Task: estimate the HSE result for Y₃SnSb₄ in Pm3̄m, #221 (remark: doubtful: it includes the strain energy of another functional's geometry).
Answer: energy of mixing from SnSb and YSb in the Fm-3m structure 64.51 meV/atom